At the r2SCAN+SOC level, Zr8Ga4CN3 (P-3m1) shows a density of electronic states g(E) within roughly 0.4 eV on either side of the Fermi level of 0.332 states/eV per atom.